Computed values

| crystal | symmetry | case | theory | remark | ω_max(Γ) [cm⁻¹] |
|---|---|---|---|---|---|
| Pd2LaSi | R-3m | - | HISS | without LO-TO splitting | 291 |
| BiSbSe3 | P2_1/m | - | r2SCAN | without LO-TO splitting | 201 |
| Rh2AlSi2 | P-3m1 | on the lattice of Ni2AlSi2 | PBEsol | without LO-TO splitting | 505 |
| IrOsSrSe6 | P312 | - | HSE06 | without LO-TO splitting | 239 |